{"formula": "[Ru(HO2)2(H2O)4]²⁺ in aqueous solution", "case": "octahedral, triplet, ligand bound by 2 O, protonated at O ×2; ligand, in any protonation state: peroxide", "xc": "ωB97M-V/SMD//B3LYP-D4 with no outer waters", "remark": "a ligand is largely a radical, so the oxidation state is only formal", "lowest Wiberg bond order from Ru to the ligand's O": 0.82, "highest Wiberg bond order from Ru to the ligand's O": 0.83, "lowest Wiberg bond order from Ru to water": 0.29, "highest Wiberg bond order from Ru to water": 0.36}